Calculated properties

r²SCAN+rVV10 gives cadmium metaborate [C2/c] a formation enthalpy of -2.3 eV/atom.
r²SCAN+rVV10 predicts that PdBrCl [R-3] has a formation enthalpy of -0.5 eV/atom.
r²SCANh gives LiScTiO₄ [Cm] a formation enthalpy of -3.3 eV/atom.
DFT-PBE predicts that Ta₂B₂Sb [P4/mbm] has a formation enthalpy of 0.1 eV/atom.